Pt4AgTiCu4 (Pmmm), at 5 GPa
functional: HSE06 hybrid DFT
calculated bandgap energy: 0.00 eV

RbCl2F (P4/mmm), +0.5% uniaxial strain along [100]
functional: r2SCAN meta-GGA
calculated bandgap energy: 2.72 eV